When a Mg-for-Si substitution in beta-silicon nitride (charge -1, spin 1/2, about Cs symmetry, nucleus: N with 2 Si at 1.74 Å and 1 Mg at 2.01 Å, with the most spin) is calculated with DD-PBE0 on HSE06 geometries, the a_iso(¹⁴N) is 23.1 MHz, the axial part b of the ¹⁴N hyperfine interaction (A∥ = a_iso + 2b) is 36.0 MHz, the e²Qq/h (¹⁴N) is 4.97 MHz and the integrated spin magnetization in the atom's Voronoi volume is 0.743 electrons.